Simulation summary

## bare Ge(100), with buckled dimers (p(2×2)), Sn atom (in C6H18N3Sn; bonded to 3 N) of reacted Sn(NMe2)4 (split into C6H18N3Sn (on Ge) and C2H6N (on Ge)), coverage 0.78 per nm²
HSE06 ΔSCF on r2SCAN+rVV10 geometries results
remark: not checked against measurements; other products may be lower
Sn 3d5/2 binding-energy shift from the gas-phase Sn(NMe2)4 reference (Sn bonded to 4 N): -0.59 eV

## SnO₂(110) (rutile), hydroxylated, with 4.7 terminal OH/nm² and 4.7 bridging OH/nm², Sn atom (in C4H12N2Sn; bonded to 2 N, and to 2 O of the surface) of the adsorbed product of the step O-H* + O-Sn(NMe2)3* → (O)2Sn(NMe2)2* + HNMe2 (earlier: Sn(NMe2)4 binds at O-H and loses NMe2 as HNMe2), coverage 0.78 per nm²
HSE06 ΔSCF on r2SCAN+rVV10 geometries results
remark: its lab check passed, but had no case like this; the product may have lower forms
Sn 3d5/2 chemical shift referenced to the substrate's own Sn 3d5/2 line: 0.15 eV

## OH/H-terminated Si(100)-(2×1) (one of each per dimer, all OH on the same side of the dimer row), Sn atom (bonded to 4 Cl, and to O of the surface) of intact adsorbed SnCl4, coverage 0.85 per nm²
r2SCAN ΔSCF on r2SCAN+rVV10 geometries results
remark: not checked against measurements; the surface is metastable, as it has a lower form; at best metastable, as a reacted form is lower; less sure, as electrons probably drifted into a level that the hole pulls down
tin 3d5/2 core-electron binding energy shift (ΔCEBE) from Sn bonded to 4 Cl in gaseous SnCl₄: -2.96 eV
final-state contribution to the Sn 3d5/2 core-level shift relative to Sn bonded to 4 Cl in gas-phase SnCl₄: -2.09 eV

## hydroxylated α-cristobalite SiO₂(101) (single silanols, 4.9 OH/nm²), Sn atom (in C8H21N2Sn; bonded to 2 N and C, and to O of the surface) of the adsorbed product of the step O-H* + Sn(tBu)(NMe2)3 → O-Sn(tBu)(NMe2)2* + HNMe2, coverage 0.61 per nm²
HSE06 ΔSCF on r2SCAN+rVV10 geometries results
remark: not checked against measurements; the product may have lower forms
core-level Sn 3d5/2 binding-energy shift (relative to Sn bonded to 3 N and C in gaseous Sn(tBu)(NMe2)3): 1.28 eV

## ZnO(0001) (wurtzite, hydroxylated, 5.6 bridging OH/nm²), Sn atom (in C8H21N2Sn; bonded to 2 N and C, and to 2 O of the surface) of the adsorbed product of the step O-H* + Sn(tBu)(NMe2)3 → O-Sn(tBu)(NMe2)2* + HNMe2, coverage 0.92 per nm²
r2SCAN ΔSCF on r2SCAN+rVV10 geometries results
remark: not checked against measurements; the slab has an unscreened polarization field; the product may have lower forms
core-level Sn 3d5/2 binding-energy shift (relative to Sn bonded to 3 N and C in gaseous Sn(tBu)(NMe2)3): -2.02 eV
initial-state part of the Sn 3d5/2 shift (relative to Sn bonded to 3 N and C in gaseous Sn(tBu)(NMe2)3): -0.99 eV
final-state (screening) part of the Sn 3d5/2 shift (relative to Sn bonded to 3 N and C in gaseous Sn(tBu)(NMe2)3): -1.03 eV